First-principles data

Q: What does derived from a search for surface states (r2SCAN) give for ZnInAl4As5Te (Pc)?
A: The bulk bandgap retention at the surface with a semilocal functional is 91 %.